With PBEsol, we obtain for a (11-20) slab of PtPdNi₂ [R-3m, no. 166] (8.0 Å thick film) a mean distance to the nearest neighbour of 2.497 Å, a distance between the film's outermost nuclei of 6.698 Å and a shortest distance between two atoms of 2.425 Å.
Calculations on a (010) slab of TiCoSn [Pnma, no. 62] (8.1 Å thick film) with r²SCAN yield a density of states within about 0.2 eV of the Fermi level of 0.980 states/eV per atom.